A (1 0 0)-oriented surface of monoclinic TiHfGe2Si2 (C2) (8.7 Å film) was studied in MACE-MPA-0 (machine-learned potential), where its E_surf equals 1.44 J/m^2.